First-principles data

Formula; Symmetry; Method; Remark; ω_max(Γ) [1/cm]
Zn6S2Se3Te; Cm, No. 8; Stillinger-Weber (force field); without LO-TO splitting; 437